Calculations on the reaction H2Se(g) → SeH* + H* (dissociative adsorption) at two neighbouring rebonded atoms at a step's foot (bare Si and bare Si) on otherwise H-saturated Si(001)(2×1) containing rebonded SB steps (in-plane supercell area 4.73 nm²) with r2SCAN+rVV10 yield a length of the new Se-Si bond in the product of 2.30 Å and a length of the new H-Si bond in the product of 1.49 Å.